Task: estimate the r2SCAN on HSE06 geometries result for a vacancy of N in wurtzite AlN (P63mc) (charge 0, spin 1/2, about Cs symmetry, nucleus: Al with 4 N at 1.88 to 1.90 Å, 5.89 Å from the atom with the most spin, mean of 2 alike).
Answer: ²⁷Al nuclear quadrupole coupling constant (NQCC) 1.95 MHz and net unpaired spin inside the atomic Voronoi polyhedron 0.006 electrons

Q: What does hybrid DFT (HSE06) give for F incorporated on the O sublattice adjacent to a vacancy on the O sublattice (F_O–V_O) in corundum (Al2O3) (charge 0, spin 1/2, about C1 symmetry, nucleus: Al with 5 O at 1.88 to 2.01 Å, 2.71 Å from the atom with the most spin)?
A: The ²⁷Al nuclear quadrupole coupling constant (NQCC) is -6.44 MHz, the EFG asymmetry (Vxx − Vyy)/Vzz is 0.35, the net unpaired spin inside the atomic Voronoi polyhedron is 0.186 electrons, the integrated s spin density inside the atomic PAW sphere is 0.050 electrons, the net p-electron spin within the atom's projector augmented-wave sphere is 0.043 electrons and the Nd↑ − Nd↓ in the atom's PAW sphere is 0.008 electrons.